First-principles data

With PBEsol on r2SCAN+rVV10 geometries, we obtain for a free-standing Hf0.5Zr0.5O2 slab (parent phase: tetragonal P42/nmc, orientation: (101), cation layers: 6) (indexed on a 3.6 × 3.6 × 5.2 Å cell, Hf and Zr in alternate planes, bare, doped with 1 Ta for Hf and 1 N for O per 45 Å² cell, dopants in the outermost cation layer) (remark: the same calculation in r2SCAN+rVV10 missed its lab check; the doped film is only metastable; the doped film is only metastable with the dopants in the middle) a segregation energy from the film's middle (negative if favorable) of -0.434 eV per Ta.